First-principles data

| Compound | Space group | Functional | Width of hyperbolic range [eV] | Mean interband ε2 from 800 to 2500 nm |
|---|---|---|---|---|
| Ba1 Ga1 Sn1 | P-6m2, No. 187 | r²SCAN | 0.20 | 11 |
| Zr2Be2Zn | Cmmm | r²SCAN | 0.00 | 24 |